{"compound": "a-Si:H with 10 at.% H (H12Si108 model)", "system": "reaction Si-H + NH3 → Si-NH2 + H2 of one molecule with one Si-H bond, at one 1.5 Å bond picked as typical, with the attacked Si bonded to H at 1.50, Si at 2.35, Si at 2.36 and Si at 2.36 Å, and the leaving H to 1 Si, in the product", "method": "r2SCAN+rVV10", "remark": "a learned potential made the glass", "distance from the attacked Si to the molecule's N [Å]": 1.73}
{"compound": "OH-terminated α-cristobalite SiO2(101) with 4.9 single Si-OH groups per nm²", "system": "gain peak (mostly the N-H stretch of NH bonded to Hf and N) in the infrared difference spectrum (after less before, reacting groups only, field normal to the surface, 20 cm-1 line width) of the step O-HfCl3* + Me2NNH2 → O-HfCl2(NHNMe2)* + HCl (earlier: HfCl4 binds at O-H and loses Cl as HCl), cell area 1.6 nm²", "method": "r2SCAN+rVV10", "remark": "such values missed their lab check in r2SCAN+rVV10; the product may have lower forms", "harmonic wavenumber [cm-1]": 3491}
{"compound": "OH-terminated m-HfO2(-111) (terminal OH: 2.3 nm⁻², bridging OH: 2.3 nm⁻²)", "system": "surface Hf atom (bonded to 7 O; 1.6 Å below the adsorbate-free surface's top heavy atom) beside intact adsorbed SiH2(NMe2)2, adsorbed at an areal density of 0.76/nm²", "method": "r2SCAN ΔSCF on r2SCAN+rVV10 geometries", "remark": "its lab check passed, but had no case like this; a bond of the surface opens; less sure for a transition metal in a compound", "core-level Hf 4f7/2 binding-energy shift (relative to the substrate's own line) [eV]": -0.08, "initial-state part of the Hf 4f7/2 shift (relative to the substrate's own line) [eV]": -0.23, "final-state (screening) part of the Hf 4f7/2 shift (relative to the substrate's own line) [eV]": 0.15}
{"compound": "one H2 molecule on free-standing graphene with a 16-atom hole (four rings, fused as in pyrene) whose 10 rim atoms are replaced by O", "method": "rev-vdW-DF2 on r2SCAN+rVV10 geometries", "remark": "r2SCAN+rVV10 missed its lab check on the few such cases measured", "adsorption energy (in its physisorption well, negative if bound) [eV]": -0.045}
{"compound": "a-In–Ga–Zn–O with cation ratio In:Ga:Zn = 5:1:6", "system": "O atom (bonded to 3 In at 2.05 to 2.08 Å), quenched, defect-free, sample ID 5", "method": "HSE06 on r2SCAN geometries", "remark": "such values missed their lab check; a learned potential made the glass", "quadrupole coupling C_Q of ¹⁷O [MHz]": 5.53}
{"compound": "bcc Ta", "system": "substitutional S (STa)", "method": "RPBE", "remark": "the same calculation in PBEsol missed its lab check", "lowest principal value of the elastic dipole (positive if it expands the crystal) [eV]": -1.1, "middle principal value of the elastic dipole (positive if it expands the crystal) [eV]": -1.1, "highest principal value of the elastic dipole (positive if it expands the crystal) [eV]": 0.6}
{"compound": "clean Si(100)-p(2×2) with buckled dimers", "system": "band of the Si-Cl stretch of Cl bonded to Si (one mode per cell) at the reacting site after the step MoO2Cl2 → MoO2Cl* + Cl*, cell area 1.2 nm²", "method": "GGA-PBEsol", "remark": "the product may have lower forms", "mean length of the stretching bonds [Å]": 2.077}
{"compound": "amorphous In-Ga oxide (In:Ga = 1:2)", "system": "O atom (bonded to 4 In; 2.98 Å from the defect) at an O vacancy holding one H (charge +1; as H on metal; the missing O was bonded to 2 In and 2 Ga; nearest metals Ga at 1.9 Å, In at 2.1 Å, In at 2.3 Å, Ga at 2.5 Å and Ga at 3.7 Å)", "method": "LAK on r2SCAN geometries", "remark": "such values missed their lab check; a learned potential made the glass; the structure isn't a minimum in HSE06", "quadrupole coupling C_Q of ¹⁷O [MHz]": -2.80}
{"compound": "amorphous In-Ga-Zn oxide (In:Ga:Zn = 1:3:2)", "system": "nearest metal to an H on metal at interstitial H (charge -1)", "method": "r²SCAN", "remark": "such values missed their lab check; a learned potential made the glass; some sites include a lasting rearrangement of the glass; most sites probably have a lower form", "size of the quadrupole coupling C_Q of ⁷¹Ga (mean over 12 sites where that is Ga) [MHz]": 20.1, "size of the quadrupole coupling C_Q of ⁷¹Ga (lowest of 12 sites where that is Ga) [MHz]": 7.0, "size of the quadrupole coupling C_Q of ⁷¹Ga (highest of 12 sites where that is Ga) [MHz]": 40.0, "scatter (1σ) of the size of the quadrupole coupling C_Q of ⁷¹Ga (over 12 sites where that is Ga) [MHz]": 7.9, "size of the quadrupole coupling C_Q of ⁷¹Ga (mean over the 5 sites where it's bonded to 3 O and 1 H) [MHz]": 20.6, "size of the quadrupole coupling C_Q of ⁷¹Ga (mean over the 6 sites where it's bonded to 4 O and 1 H) [MHz]": 20.3}
{"compound": "ZrHfO4", "space_group": "P-1", "system": "substitutional K impurity at the Zr site (KZr), ordered alloy", "method": "r2SCAN with HSE06 band edges + a polaron self-interaction correction", "remark": "a charge may not be stable", "zero phonon line (electron capture at charge -2) [eV]": 3.56, "relaxation energy (electron capture at charge -2) [eV]": 1.34, "mean phonon energy (electron capture at charge -2) [meV]": 63, "lower bound on the Huang Rhys factor (electron capture at charge -2)": 21.2, "classical barrier to nonradiative capture (electron capture at charge -2) [eV]": 0.92, "emission width at 300 K (electron capture at charge -2) [eV]": 0.75}
{"compound": "TaSi2", "space_group": "P6222", "system": "N trapped at a vacancy of Si, N next to 1 Si and 2 Ta, including the vacancy's formation, N taken from N2 gas, removed Si referred to the pure element", "method": "r²SCAN", "remark": "not checked against measurements", "solution energy (without zero-point energy) [eV]": 2.54, "solution energy (with zero-point energy) [eV]": 2.55}
{"compound": "monolayer SiSe in the SnS structure", "system": "diagonally displaced polar state, full cell relaxation", "method": "DFT-LDA", "remark": "not checked against measurements; the gap closes away from the polar form, so it's sensitive to the k-mesh; the gap closes, so it's sensitive to the k-mesh", "energy relative to the polar form [meV per 4-atom cell]": 14.39}
{"compound": "4H-SiC", "space_group": "P63mc", "system": "defect pair of interstitial H and a substitutional Ge impurity at the Si site (H(i)–Ge(Si)), quasi-cubic Si site, spin moment 1 μB in charge state 0 and 0 μB in charge state -1", "method": "DD-r2SCAN", "remark": "one charge is never the lowest (negative U); the pair isn't bound at some charges", "mass-weighted displacement ΔQ between the charge states (0/-1) [amu^½ Å]": 1.12, "largest displacement of an atom between the charge states (0/-1) [Å]": 0.15}
{"compound": "layered hexagonal (held flat) GaN with Mg on 6.25% of the cation sites and Mo on 2.08% of the cation sites", "system": "stress-free, one quasi-random Ga44Mg3MoN48 cell", "method": "r2SCAN+rVV10", "mean Bader charge of Ga [e]": 1.70, "mean Bader charge of Mg [e]": 1.71, "mean Bader charge of Mo [e]": 2.28, "mean Bader charge of N [e]": -1.71}
{"compound": "gaseous AsCl", "system": "name: arsenic monochloride", "method": "G0W0@ωB97X-D3(BJ)//ωB97X-D3(BJ)", "remark": "not checked against measurements", "binding energy of occupied level 1 (counted from the highest, with levels of like energy grouped) [eV]": 9.2, "binding energy of occupied level 2 (counted from the highest, with levels of like energy grouped) [eV]": 12.3, "binding energy of occupied level 3 (counted from the highest, with levels of like energy grouped) [eV]": 12.6, "binding energy of occupied level 4 (counted from the highest, with levels of like energy grouped) [eV]": 12.9, "binding energy of occupied level 5 (counted from the highest, with levels of like energy grouped) [eV]": 13.3, "binding energy of occupied level 6 (counted from the highest, with levels of like energy grouped) [eV]": 17.8}
{"compound": "polar orthorhombic (Pca21) HfO2 with Tb on 6.25% of the cation sites and compensating vacancies on 1.56% of the O sites", "system": "stress-free, one SQS (Hf30Tb2O63), homogeneous switching, polar layers become spacers and spacers become polar", "method": "r²SCAN", "remark": "not checked against measurements", "energy of the reversed state relative to the start, with the dopants left in place [meV per formula unit]": 17.0, "spontaneous polarization (half the charge switched along c) [μC/cm²]": 46.9}
{"compound": "perovskite SrHfO3 with 1 Zn and 2 Nb both substituting for Hf per 8 formula units", "system": "lowest-energy arrangement found, stress-free relaxation, SG P-1, pseudocubic axes chosen so a ≤ b ≤ c, single domain at 0 K with strain fixed", "method": "r2SCAN+rVV10 with PBEsol's Born charges and ε∞", "remark": "this method missed its lab check", "lowest principal static permittivity": 32.7, "middle principal static permittivity": 35.5, "highest principal static permittivity": 43.5}
{"compound": "interstitial H near the interface of HfO2 on GaN(0001)", "system": "1.3 Å into the amorphous HfO2 from interface 1, the Ga face, (0001), of GaN against HfO2, bonded to 1 O at charge +1, bonded to 2 Hf at charge -1", "method": "TASK", "remark": "one site in one model; one charge is only metastable; the H stays a proton, with its electrons on the stack's own atoms; the same calculation in HSE06 missed its lab check", "transition level above valence band of GaN (+1/0) [eV]": 4.04}
{"compound": "Si3H8* dissociation to SiH3SiH2SiH2* + H* on the Ru/Si termination of CsCl-type RuSi(110), Cl-precovered at 7.2 nm⁻²", "system": "surface cell area 0.97 nm²", "method": "rev-vdW-DF2", "remark": "this method missed its lab check on clean surfaces' barriers; the surface itself rearranges; the layer rearranges into a higher form than its reference, and a lower one may exist; it may split as it lands; the barrier may be too high, as the path starts above the reactants' lowest state; the saddle has no imaginary mode on a rigid slab; the saddle is mainly another motion than the bond's breaking", "activation barrier from the adsorbed reactant [eV]": 1.07}
{"compound": "layered hexagonal (held flat) AlN with Hf on 6.25% of the cation sites and compensating vacancies on 2.08% of the cation sites", "system": "clamped to the wurtzite phase's (0001) plane at +1% biaxial strain, one quasi-random Al44Hf3N48 cell", "method": "GGA-PBEsol", "remark": "not checked against measurements", "lattice constant a [Å]": 3.179, "lattice constant c [Å]": 4.423}
{"compound": "TiSi", "space_group": "Pnma", "system": "S hopping between interstitial positions", "method": "PBEsol on rescaled r2SCAN geometries", "remark": "not checked against measurements", "migration barrier for diffusion along [010] (without zero-point energy) [eV]": 1.58, "migration barrier for diffusion along [010] (with zero-point energy from r2SCAN) [eV]": 1.57}
{"compound": "dissociation of adsorbed CH3CH2I to adsorbed CH3CHI and H on Ru(0001) with 2.5 preadsorbed acetylacetonate ligands per nm²", "system": "1.59 nm² cell, acac: acetylacetonate", "method": "RPBE//rev-vdW-DF2", "remark": "the barrier may be too high, as the path starts above the reactants' lowest state; the clean surface's cell may differ in width; the clean surface's value is doubtful", "energy of the transition state less that on the clean surface, both relative to the gas [eV]": 1.50}
{"compound": "gaseous Be2Cl4 in the saturated vapor over solid BeCl2", "system": "framework structure, space group I41/acd, 16 formula units per primitive cell", "method": "r2SCAN+rVV10//rev-vdW-DF2", "remark": "the same calculation in rev-vdW-DF2 missed its lab check on differences between like compounds; melting and decomposition are ignored", "mole fraction (at the temperature where the vapor pressure is 1 Torr)": 0.27}
{"compound": "a-InGaO (In:Ga = 3:1)", "system": "O atom (bonded to 3 In and 1 Ga; to 3 In without the defect; 3.35 Å from the defect) at interstitial H (charge -1; as a hydroxyl; nearest metals In at 2.6 Å, In at 2.6 Å, In at 2.9 Å, In at 3.2 Å and In at 3.5 Å)", "method": "r²SCAN", "remark": "such values missed their lab check; a learned potential made the glass; metals trap two of the electrons, and in HSE06 such forms are almost never as stable as charge +1", "quadrupole coupling C_Q of ¹⁷O [MHz]": 3.89, "field-gradient asymmetry η": 0.79}
{"compound": "Se-doped 4H-SiC (P6₃mc, 1.56% of C sites substituted, 7.6×10²⁰ cm⁻³)", "system": "periodic array of neutral dopants, hexagonal site beside 4 Si, at the undoped r2SCAN lattice, site symmetry m, no SOC", "method": "HSE06 on r2SCAN geometries", "remark": "not checked against measurements; another form is close in energy, and other methods may prefer it; other states lie between the host-like edges", "calculated change in the band gap on doping (between the host-like band edges) [eV]": -0.041, "calculated gap between the doped cell's filled and empty bands (at the sampled k-points) [eV]": 0.629}
{"compound": "bare Al(111)", "system": "ordered monolayer of the phosphonic acid C11H25O4P (R-PO(OH)2 → RPO3H* + ½ H2, R = 11-hydroxyundecyl), 4.15 molecules per nm², 2 per cell", "method": "rev-vdW-DF2", "remark": "not checked against measurements; a thicker slab binds a little more weakly", "reaction energy per molecule (from the uncoated surface and the gas, negative if favourable) [eV]": -3.43, "reaction energy per area (from the uncoated surface and the gas, negative if favourable) [eV/nm²]": -14.2}
{"compound": "Ge(001)-(2×1):H surface (termination intact outside the sites involved)", "system": "band of the wag of BH2 bonded to two Ge (one mode per cell) at the reacting site after the step B2H6(g) → BH3* + BH3(g) (at the two atoms of one dimer (bare Ge and bare Ge)), cell area 2.6 nm²", "method": "GGA-PBEsol", "remark": "not checked against measurements; the product may have lower forms", "infrared intensity (per cell, field normal to the surface) [km/mol]": 0.6}
{"compound": "surface reaction CH2CH* → C2H2* + H* on aluminum-terminated D023-ZrAl3(110)", "method": "rev-vdW-DF2", "C-H distance in the transition state (breaking bond) [Å]": 1.42, "magnitude of the transition state's imaginary frequency (rigid slab) [cm-1]": 674, "net Bader charge on the adsorbate in the transition state [e]": -2.00, "zero-point correction to the forward barrier [eV]": -0.17}
{"compound": "surface decomposition of CH3CHNCH3* to CH3CNCH3* + H* on the Al termination of NiAl(100)", "method": "harmonic transition-state theory on r2SCAN+rVV10//rev-vdW-DF2", "remark": "the same calculation in rev-vdW-DF2 missed its lab check on barriers", "log10 of the forward rate constant in s⁻¹ (200 °C)": 8.8, "log10 of the forward rate constant in s⁻¹ (300 °C)": 9.6, "log10 of the forward rate constant in s⁻¹ (400 °C)": 10.2, "log10 of the backward rate constant in s⁻¹ (300 °C, per site at unit coverages)": 7.2, "log10 of the reaction probability per collision from the gas (300 °C)": 0.0}
{"compound": "a-In–Ga–Zn–O with cation ratio In:Ga:Zn = 2:1:3", "system": "O atom (bonded to 4 Zn; 3.06 Å from the defect) at an O vacancy (charge 0; the missing O was bonded to 1 Ga and 3 Zn; nearest metals Ga at 1.6 Å, Zn at 1.7 Å, Zn at 1.9 Å, Zn at 2.4 Å and Zn at 3.4 Å)", "method": "LAK on r2SCAN geometries", "remark": "such values missed their lab check; a learned potential made the glass", "quadrupole coupling C_Q of ¹⁷O [MHz]": -2.45}
{"compound": "gaseous OCH3", "system": "name: methoxy radical", "method": "binary-encounter-Bethe (BEB) theory on G0W0 levels//ωB97X-D3(BJ)", "remark": "not checked against measurements", "electron energy at the peak of the ionization cross section [eV]": 86}
{"compound": "beta-Ga2O3", "space_group": "C2/m", "system": "interstitial C (C(i)), [defect] = 1×10²⁰ cm⁻³, q = +4, ignoring scattering from mobile carriers", "method": "r2SCAN + T-matrix and Boltzmann transport", "remark": "this method missed its lab check on dopants that give free carriers; the defect's scattering is probably a little low; the longest shear waves are probably too slow", "mean phonon-defect scattering rate (1 THz) [ns⁻¹]": 560}